First-principles data

CaZrO3 [No. 161], temperature: 600, mass of: Ca, mass: 127.3; Boltzmann equation in r2SCAN, with Ca's mass set to 127.3; off-diagonal share of the phonon thermal conductivity at 600 K from r2SCAN Boltzmann transport with one atomic species assigned a different mass 14.70 %; Γ_4ph/Γ_total of heat-carrying phonons at 600 K (r2SCAN, BTE, mass of one element changed) 9.2 %; phonon mean free path at 50% cumulative lattice thermal conductivity at 600 K (BTE, r2SCAN, one element's mass changed) 51.8 nm; r2SCAN phonon thermal conductivity in the a direction at 600 K from Boltzmann transport theory with one element's mass artificially altered 3.77 W/m-K; phonon thermal conductivity along the b axis at T = 600 K from r²SCAN Boltzmann transport calculations with the mass of one atomic species modified 3.77 W/m-K; r²SCAN Boltzmann transport lattice thermal conductivity κ_lat along c at 600 K with an artificial mass for one element 3.72 W/m-K
Mg3V2O8 [No. 64], temperature: 600, mass of: Mg, mass: 137.0; Boltzmann equation in r2SCAN, with Mg's mass set to 137; off-diagonal share of the phonon thermal conductivity at 600 K from r2SCAN Boltzmann transport with one atomic species assigned a different mass 15.14 %; Γ_4ph/Γ_total of heat-carrying phonons at 600 K (r2SCAN, BTE, mass of one element changed) 10.7 %; phonon mean free path at 50% cumulative lattice thermal conductivity at 600 K (BTE, r2SCAN, one element's mass changed) 36.8 nm; r2SCAN phonon thermal conductivity in the a direction at 600 K from Boltzmann transport theory with one element's mass artificially altered 3.03 W/m-K; phonon thermal conductivity along the b axis at T = 600 K from r²SCAN Boltzmann transport calculations with the mass of one atomic species modified 2.75 W/m-K; r²SCAN Boltzmann transport lattice thermal conductivity κ_lat along c at 600 K with an artificial mass for one element 3.18 W/m-K